LDA gives NbSe2 in P63/mmc a density of 6.91 g/cm³ and a states at Fermi level of 0.86 per eV per atom. Measurements on it find a density of 6.3 g/cm³ (hexagonal, 298 K).